First-principles data

compound, space group, functional, remark, result
Ge2SeTe, #8, DFT-HSE06, doubtful: it includes the strain energy of another functional's geometry, E_f -0.1 eV atom⁻¹
LaAu4Ag, F-43m, DFT (LDA), -, average DOS within approximately ±0.2 eV of the Fermi level 0.492 states/eV per atom